| Compound | Symmetry | Method | Bulk modulus B_0 [GPa] |
|---|---|---|---|
| FeV3As4 | Pm, No. 6 | r2SCAN meta-GGA | 98 |
| Ni3Mn3AsP2 | P-62m, No. 189 | r2SCAN meta-GGA | 130 |
| MgIn2N2 | R-3m | r2SCAN meta-GGA | 115 |
| RhNiTa4 | I422, No. 97 | r2SCAN meta-GGA | 236 |
| CsTeF5 | Pnma, No. 62 | r2SCAN meta-GGA | 13 |
| Ga6Fe6Lu | Immm, No. 71 | r2SCAN meta-GGA | 131 |
| Pd3NaGe2 | Imma, No. 74 | r2SCAN meta-GGA | 103 |
| C6H6AgNO3S | P21/c, No. 14 | r2SCAN+rVV10 | 27 |
| melilite-type Be2Y2GeO7 | - | r2SCAN meta-GGA | 165 |
| Na2HPO3 | P21/c, No. 14 | r2SCAN meta-GGA | 37 |
| PtFe2 | Immm, No. 71 | r2SCAN meta-GGA | 198 |
| LaZn2Ga4 | Cmmm | r2SCAN meta-GGA | 73 |